DFT results

When the (1 0 1) surface of gold silver germanide (Au$_5$Ag$_4$Ge) (space group P4/mmm) (film 11.4 angstroms in thickness) is calculated with hybrid DFT (HSE06), the work function is 4.5 eV. When the (0 1 0) surface of calcium manganese bismuth oxide (Ca$_2$MnBiO$_6$) (space group C2/m) (film 11.1 angstroms in thickness) is calculated with r2SCAN+rVV10 (remark: not the ground state), the magnetic moment is 0.3 μB per atom. We ran DFT (r2SCAN) on the Hf-Zr-Co compound HfZr$_2$Co (space group Cmc2$_1$) and found that its volume is 20 Å³ per atom. When SrCaAuO2Cl (space group P2/m) is calculated with hybrid DFT (HSE06), the mean distance from Ca to its 3 nearest neighbours is 2.258 Å and the mean distance from Sr to its 3 nearest neighbours is 2.400 Å. When neutral antisite niobium on the sulfur sublattice (site 4 of 4) in hafnium zirconium niobium sulfide (HfZrNb$_2$S$_8$) (space group C2/m) (calculated in a cell of 24 atoms) is calculated with r2SCAN+D3(BJ), the density of states within about 0.4 eV of the Fermi level is 0.379 states/eV per atom. When strontium rhodium arsenide (SrRhAs) (space group P6$_3$/mmc) is calculated with r2SCAN+SOC, the density of states within about 0.4 eV of the Fermi level is 0.763 states/eV per atom. We ran hybrid DFT (HSE06) on a neutral Rh interstitial in La3Rh2Pt7 (space group C2/m) (36-atom cell) and found that its density of states within about 0.4 eV of the Fermi level is 0.504 states/eV per atom. When NaS$_2$Sb (space group C2/m) is calculated with DFT (r2SCAN), the electron effective mass is 0.26 electron masses.